First-principles data

At the r2SCAN+SOC level, a (100) slab of La2Sb (P4/nmm) (9.2 Å film) shows a work function of 2.9 eV. At the PBEsol level, a (100) slab of LaSnSe (P4/nmm) (8.4 Å film) shows a work function of 4.0 eV. At the PBEsol level, a (100) slab of MoPtNi2 (I-4m2) (5.4 Å film) shows a work function of 5.0 eV. According to r²SCAN, a (100) slab of CrIr (Cmmm) (11.4 Å film) (remark: doubtful) has a work function of 4.3 eV. According to HSE06, a (10-10) slab of TiNiSi (P-62m) (5.2 Å film) has a work function of 3.5 eV. At the HSE06 level, a (101) slab of VSn2 (I4/mcm) (4.1 Å film) (remark: doubtful) shows a work function of 4.1 eV. At the r²SCAN level, a (100) slab of Sc5SnTe5 (C2/m) (6.1 Å film) shows a work function of 4.0 eV. At the HSE06 level, the (110) surface of MgZrPdCu (F-43m) (9.1 Å film) shows a work function of 3.6 eV. At the BEEF-vdW level, the (010) surface of NiYb (Pnma) (9.7 Å film) shows a work function of 3.5 eV. According to HSE06, neutral Vac_In (site 3 of 3) in a sheet of ordered In0.875Ga0.125Se (32-atom cell) (remark: doubtful) has a work function of 6.0 eV. According to HSE12, a (110) thin film of Y2NiZn (about 10 Å thick, with Lu for the outermost Y) has a work function of 3.4 eV. According to HISS, a (101) slab of Rh2CuAl3 (P4/mmm) (11.2 Å film) has a work function of 4.0 eV. According to LDA, a (001) slab of Ta2NbO6 (P42/mnm) (13.0 Å film) has a work function of 3.6 eV. According to PBEsol, a (11-20) slab of ordered V2In0.5Ga0.5C (P-6m2) (7.4 Å film) has a work function of 3.9 eV. According to HISS, a (110) slab of HfZr4Ag (P4/mmm) (6.6 Å film) has a work function of 3.8 eV. At the r²SCAN level, a (100) slab of D022 vanadium trialuminide (5.6 Å film) (remark: doubtful) shows a work function of 4.5 eV. At the r²SCAN level, a (100) slab of BaIrCu (C2/m) (15.9 Å film) shows a work function of 2.5 eV. According to HSE06, the (100) surface of BaIn2Ir4Sn4 (I-42m) (10.6 Å film) has a work function of 4.2 eV. At the PBEsol level, a (101) slab of Zr2Co2Cu (P4/mbm) (12.2 Å film) shows a work function of 3.6 eV. At the r2SCAN+D4 level, a (11-20) slab of ordered InP0.6As0.4 (R-3m) (7.8 Å film) shows a work function of 4.9 eV. At the MS-B86bl level, a (101) slab of RhPd5 (P4/mmm) (10.6 Å film) shows a work function of 4.6 eV. According to HISS+SOC, the (001) surface of WPd4 (I4/m) (3.8 Å film) has a work function of 4.9 eV. According to vdW-DF-C09, the (100) surface of Ni3In (I4/mmm) (7.5 Å film) has a work function of 4.5 eV. According to HSE06, a (100) slab of CaYIr2Ga (Imm2) (10.1 Å film) has a work function of 3.3 eV. At the PBEsol level, a (111) thin film of Ti3Te (about 7 Å thick, with Sn for the outermost Ti) shows a work function of 3.9 eV. At the HSE06 level, a (101) film of Ta5Nb2 (about 10 Å thick ({710} on the underlying cubic axes), with W for the outermost Ta) shows a work function of 3.7 eV. According to optB88-vdW, a (100) slab of ZrNbSb (Pnma) (3.7 Å film) has a work function of 3.8 eV. At the rev-vdW-DF2 level, the (10-10) surface of Pd2Ga2Al (P-3m1) (11.0 Å film) shows a work function of 4.7 eV. At the PBEsol level, a (100) slab of YRh2B2C (I4/mmm) (9.4 Å film) shows a work function of 4.3 eV. According to PBEsol, the (100) surface of MoCoNi2 (I4/mmm) (3.5 Å film) has a work function of 4.8 eV. According to r²SCAN, a (001) slab of Pd8AuIn2 (C2/m) (18.1 Å film) has a work function of 4.5 eV. At the mBEEF level, a (110) thin film of Pd8Cu (about 12 Å thick ({100} on the underlying cubic axes)) shows a work function of 5.1 eV.